{"formula": "unsupported 8-cation-layer Hf0.5Zr0.5O2 (210) slab cleaved from the antipolar Pbca phase", "case": "indices based on a 10.0 × 5.2 × 5.1 Å unit cell, layered Hf/Zr ordering, 6 adsorbed H2O per face, 73 Å² surface cell", "xc": "one-shot HSE06 on r2SCAN+rVV10 orbitals and geometries", "remark": "not checked against measurements; sensitive to the arrangement of H; the k-mesh can miss a band edge", "depth of the bulk conduction band minimum below the higher of the two surface vacuum levels [eV]": 1.44, "electron affinity from the bulk CBM at the surface with the lower vacuum level [eV]": 1.28}